## Ra$_3$CaU$_2$O$_9$ (P$\bar{3}$m1, no. 164)
HSE06 results
theoretical smallest direct band-gap energy E$_g$,dir: 3.90 eV

## RbKHgO2 (I4mm)
HSE06 results
theoretical smallest direct band-gap energy E$_g$,dir: 3.68 eV
bandgap calculated with spin–orbit coupling (SOC): 3.40 eV
theoretical direct gap E$_g$,dir with spin-orbit coupling included: 3.67 eV

## K2SnP2 (Ibam)
HSE06 results
theoretical smallest direct band-gap energy E$_g$,dir: 2.30 eV
bandgap calculated with spin–orbit coupling (SOC): 2.16 eV
theoretical direct gap E$_g$,dir with spin-orbit coupling included: 2.30 eV

## Sr$_7$Br$_2$Cl$_{12}$ (P$\bar{6}$, no. 174)
HSE06 results
theoretical smallest direct band-gap energy E$_g$,dir: 6.06 eV
bandgap calculated with spin–orbit coupling (SOC): 5.93 eV
theoretical direct gap E$_g$,dir with spin-orbit coupling included: 5.93 eV

## LiBaNpSe$_3$ (Cmcm, no. 63)
HSE06 results
theoretical smallest direct band-gap energy E$_g$,dir: 1.42 eV

## Li$_5$SbS$_3$I$_2$ (Pnnm, no. 58)
HSE06 results
theoretical smallest direct band-gap energy E$_g$,dir: 3.41 eV
bandgap calculated with spin–orbit coupling (SOC): 3.37 eV
theoretical direct gap E$_g$,dir with spin-orbit coupling included: 3.37 eV

## C$_{10}$H$_{13}$BrO$_4$S (P$\bar{1}$, no. 2)
HSE06 results
theoretical smallest direct band-gap energy E$_g$,dir: 4.79 eV
bandgap calculated with spin–orbit coupling (SOC): 4.71 eV

## Cs$_2$PbFeBr$_6$ (Immm, no. 71)
HSE06 results
theoretical smallest direct band-gap energy E$_g$,dir: 3.35 eV
bandgap calculated with spin–orbit coupling (SOC): 3.05 eV

## K$_2$SrCaF$_6$ (P2$_1$/c, no. 14)
HSE06 results
theoretical smallest direct band-gap energy E$_g$,dir: 8.72 eV
bandgap calculated with spin–orbit coupling (SOC): 8.70 eV

## Rb$_2$Sb$_4$S$_7$ (P2$_1$/c, no. 14)
HSE06 results
theoretical smallest direct band-gap energy E$_g$,dir: 1.95 eV
bandgap calculated with spin–orbit coupling (SOC): 1.84 eV
theoretical direct gap E$_g$,dir with spin-orbit coupling included: 1.92 eV

## MgGeF$_4$ (C2, no. 5)
HSE06 results
theoretical smallest direct band-gap energy E$_g$,dir: 5.67 eV
bandgap calculated with spin–orbit coupling (SOC): 5.67 eV

## Gd$_2$O$_2$ICl (P4mm, no. 99)
r2SCAN+rVV10 results
theoretical smallest direct band-gap energy E$_g$,dir: 3.61 eV
bandgap calculated with spin–orbit coupling (SOC): 3.23 eV